DFT results

- the gas-phase dissociation Ru(CO)2(PH3)⁻ → Ru(CO)2⁻ + PH3: ωB97M-V//ωB97X-D3(BJ) (remark: not checked against measurements) reaction energy for dissociation at 0 K 1.26 eV
- Si (silicon), complex formed by a substitutional S dopant and a Cl interstitial, charge 0, spin 1/2, about Cs symmetry, nucleus: Si with 4 Si at 2.34 to 2.36 Å, 3.44 Å from the atom with the most spin, mean of 2 alike: HSE (remark: the isotropic part lacks core polarization) weakest principal silicon-29 hyperfine coupling -21.9 MHz, intermediate-magnitude principal value of the ²⁹Si hyperfine tensor -24.4 MHz, ²⁹Si principal hyperfine coupling constant of largest magnitude -26.1 MHz
- unsupported (0001) slab of corundum-type α-Al₂O₃ (space group R-3c) containing 6 cation layers, pristine surface, indexed using lattice parameters 4.8, 4.8 and 13.0 Å: r2SCAN+rVV10 (remark: not checked against measurements) mean Bader charge of the cations in cation layer 1, counted inward from the surface and averaged over the two faces 2.48 e, mean Bader charge of the cations in cation layer 2, counted inward from the surface and averaged over the two faces 2.52 e, mean Bader charge of the cations in cation layer 3, counted inward from the surface and averaged over the two faces 2.52 e
- Ta₂AlC (space group P6₃/mmc, No. 194), Ru at the Ta position: PBEsol on r2SCAN geometries (remark: not checked against measurements) solution energy of Ru relative to bulk Ru and bulk Ta 1.59 eV
- unimolecular gas-phase decomposition of InF(OH)₂ to InF(OH) + OH: r2SCAN-D4//ωB97X-D3(BJ) (remark: not checked against measurements) bond strength (BDE, 0 K) 3.30 eV
- the reaction Mo((CH3)3CNH)((CH3)3CN)(NH3)* → Mo((CH3)3CNH2)((CH3)3CN)(NH2)* on Mo/N-terminated β-Mo2N(001): rev-vdW-DF2 (remark: the program warned about an electronic state; further bonds break past the saddle) N-H bond length in the transition state (breaking bond) 1.38 Å, N-H bond length in the transition state (forming bond) 1.26 Å, magnitude of the TS imaginary frequency with the slab atoms held fixed 1181 cm⁻¹, net atomic Bader charges summed over the adsorbate in the transition state -0.47 e, zero-point energy correction to the forward activation energy -0.16 eV
- Cu(111) (clean surface), ordered monolayer of the carboxylic acid C7H6O2 (R-COOH → RCOO* + ½ H2, R = phenyl), 5.21 molecules/nm², 2 per cell: rev-vdW-DF2 (remark: this kind of calculation missed its lab check; such changes were mostly too negative) ΔΦ -1.67 eV
- diamond (carbon), substitutional Cu dopant, charge +1, spin 1, about C3v symmetry, nucleus: Cu with 7 C at 1.79 to 2.48 Å, part of the defect and with the most spin: r2SCAN on HSE06 geometries Voronoi spin population of the atom 0.411 electrons
- elementary step WOCl* + * → WCl* + O* on W(110): optB88-vdW//rev-vdW-DF2 (remark: the same calculation in rev-vdW-DF2 missed its lab check) activation energy (Ea) relative to the adsorbed reactant state 1.01 eV
- unimolecular gas-phase decomposition of Rh(CO)(NH₃) to Rh(NH₃) + CO: ωB97M-V//ωB97X-D3(BJ) (remark: not checked against measurements; unsure, as CCSD(T) disagrees) bond strength (BDE, 0 K) 2.36 eV
- cleavage of the Si–C bond in Si(CH₂SiH₃)₂F-CH₂SiH₃ (model cluster for SiC or SiCO) by aqueous OH⁻, 3 additional explicit water molecules, 1 M etchant, associative mechanism: PBE0-D3(BJ)/SMD//B3LYP-D4 (remark: this method missed its lab check) Gibbs free energy barrier at 25 °C (largest rise from the reactants or any preceding minimum) 108.6 kJ mol⁻¹, decadic logarithm of the Eyring–Polanyi rate per bond in s⁻¹ at 25 °C with etchant at 1 mol dm⁻³ -6.2
- hydroxylated m-HfO₂(-111) with 2.3 terminal and 2.3 bridging OH groups per nm², band of the Hf-O stretch of OH bonded to two Hf (mixed with the skeletal bend at Hf bonded to two Cl and four O; one mode per cell) at the reacting site after the step O-HfCl3* + H2O → O-HfCl2(OH)* + HCl (earlier: HfCl4 binds at O-H and loses Cl as HCl), cell area 1.3 nm²: GGA-PBEsol (remark: not checked against measurements; the product may have lower forms; less sure, as it couples to atoms that were held) infrared intensity per cell for polarization perpendicular to the surface 12 km/mol
- (001) MgO/BeO superlattice in the rock-salt structure, 5 and 1 cation planes in turn, stress-free, space group P21, pseudocubic axes a ≤ b, single domain at 0 K and fixed strain: r2SCAN+rVV10 with PBEsol's Born charges and ε∞ (remark: not checked against measurements; functionals give different space groups; r2SCAN+rVV10 misses the rise in permittivity seen in real (Be,Mg)O films) dielectric constant perpendicular to the layers from a finite difference between ±1 MV/cm 11.5, polarization change ΔP⊥ under 1 MV/cm applied normal to the layers 0.93 μC cm⁻², dielectric energy density under a field of 1 MV/cm applied normal to the layers 0.46 J/cm³
- otherwise H-passivated 4H-SiC(000-1) surface with bilayer-high steps, reaction SiCl2(g) + CH3* → CH2(SiHCl2)* (insertion in a surface bond) at a surface Si atom at a step's edge, Si-H at a neighbouring site, 2.62 nm² periodic surface cell: HSE06-D3(BJ)//r2SCAN+rVV10 (remark: not checked against measurements) transition-state energy relative to the adsorbed state 2.27 eV, energy of the transition state above the separated reactants 1.37 eV, reverse barrier 3.39 eV, overall energy barrier (largest rise from any state to a later one) 2.27 eV
- polar Pca2₁ HfO₂ with cation-site La and anion-site F fractions of 6.25% and 3.12% respectively, unstressed, a single quasi-random Hf₃₀La₂O₆₂F₂ supercell, uniform P reversal in which polar and spacer layers trade places: r2SCAN+rVV10 mean displacement of the anion sublattice relative to the cation sublattice 0.549 Å, path-averaged effective charge of an anion -1.90 e
- threefold-coordinated Si with two C and one N neighbours and an unpaired dangling bond, near the nitrided SiO2/4H-SiC(11-20) interface, 0.6 Å into the 4H-SiC from interface 1, total charge 0, reaction: Si-H + H2O → Si-OH + H2: r²SCAN (remark: one path at one site in one model; not checked against measurements) forward barrier height 1.07 eV, reverse barrier 1.50 eV, reaction energy -0.43 eV
- low-density a-InGaZnO₄ (ρ = 4.75 g/cm³), O atom (bonded to 1 In and 2 Ga; 3.07 Å from the defect) at interstitial H (charge -1; as H on metal; nearest metals Zn at 1.7 Å, In at 2.2 Å, In at 2.2 Å, Ga at 2.9 Å and In at 3.3 Å): HSE06 on r2SCAN geometries (remark: such values missed their lab check; a learned potential made the glass; usually not the lowest form at this charge; includes a lasting rearrangement of the glass) electric quadrupole coupling constant C_Q of the O-17 nucleus 6.31 MHz
- clean (001)-oriented C54 TiSi₂ surface, C atom (bonded to H and 2 C, and to Si of the surface) of intact adsorbed pyrrole, surface coverage 0.64 nm⁻²: r2SCAN+rVV10 (remark: the thin slab distorts; the surface is metastable, as it has a lower form) bond length d(C-H) 1.10 Å, length of the shortest carbon–carbon bond 1.49 Å, longest C-C bond distance 1.53 Å, C–Si bond length to the surface 2.02 Å, height relative to the topmost heavy atom of the surface before adsorption 1.9 Å
- amorphous multicomponent oxide with In, Ga and Zn cations in a mole ratio of 1:3:6, O atom (neighbours Zn at 1.82 Å (which has 4 O), Zn at 1.89 Å (4 O), Zn at 1.91 Å (4 O); 2.63 Å from the defect) at an O vacancy (charge +2; the missing O was bonded to 1 Ga and 2 Zn; nearest metals Zn at 1.9 Å, Ga at 2.4 Å, Zn at 2.5 Å, Ga at 2.8 Å and Zn at 3.6 Å): r²SCAN (remark: such values missed their lab check; a learned potential made the glass) electric quadrupole coupling constant C_Q of the O-17 nucleus 4.61 MHz, EFG asymmetry parameter η 0.12
- cation-codoped polar orthorhombic Hf₀.₅Zr₀.₅O₂ containing La (12.5% of cation sites) and Ta (12.5% of cation sites), cell relaxed to zero stress, single Hf₁₂Zr₁₂La₄Ta₄O₆₄ SQS, all units switched together via the tetragonal structure: HSE06 on r2SCAN+rVV10 geometries (remark: not checked against measurements; the polar phase is strongly distorted) switching barrier Eb 33.0 meV per formula unit
- amorphous SiO₂ with a surface OH density of 4.1 nm⁻², etch step (*O)SiF3 + SF4(g) → *OSF3 + SiF4(g) (SF4 breaking the last Si-O back bond; once the site has reacted with 2 HF), Si site with initial Si-F bond lengths of 1.56, 1.57 and 1.57 Å and Si-O of 1.60 Å, cleavage of the 1.60 Å bond, 1.45 nm² surface cell: transition-state theory on r2SCAN+rVV10 (remark: this method missed its lab check on barriers; one patch of a glass that a learned potential made; one site of one small amorphous model; the products lie above the transition state; the surface is metastable, as it has a lower form) log10 of the elementary-step rate per free surface site in s⁻¹ from the gas at p = 1 Torr and T = 25 °C -1.1, log10 of the elementary-step rate per free surface site in s⁻¹ from the gas at p = 1 Torr and T = 250 °C -0.6, log10 of the elementary-step rate per free surface site in s⁻¹ from the gas at p = 1 Torr and T = 600 °C -0.1, decadic logarithm of the barrier-crossing rate constant in s⁻¹ from the adsorbed state at 25 °C 2.5, decadic logarithm of the barrier-crossing rate constant in s⁻¹ from the adsorbed state at 250 °C 6.2, decadic logarithm of the barrier-crossing rate constant in s⁻¹ from the adsorbed state at 600 °C 8.1
- interstitial H near the SiO₂/Si₀.₅Ge₀.₅(001) interface, with Si₀.₅Ge₀.₅ strained to match Si, 5.6 Å into the amorphous SiO2 from interface 1, bonded to 1 O at charge +1, bonded to 1 Si at charge -1, Fermi level at the VBM of Si0.5Ge0.5, against H2 molecules: HSE (remark: one site in one model; not checked against measurements) E_form(q = +1) 1.37 eV, E_form(q = 0) 2.48 eV
- hydrogen interstitial defect in a-In-Zn-O, In/Zn = 2/1, 168-atom model no. 7, EF = E_CBM, chemical potential from ½H₂: HSE06 (relaxed in HSE06) (remark: a learned potential made the glass; the activation energy is too high, to judge by measurements) E_f + Em (lowest formation energy, long-range migration barrier), q = +1 -0.04 eV
- initially clean bixbyite Y₂O₃(111) after adsorption of 9.3 HCl/nm², removal of one surface atom as H2O(g), 1.94 nm² surface cell: HSE06//r2SCAN+rVV10 (remark: not checked against measurements; a rebuilt layer, which a real surface needn't reach; an upper bound) E_rem, lowest value among the sites found, any ligands sourced from the surface 0.61 eV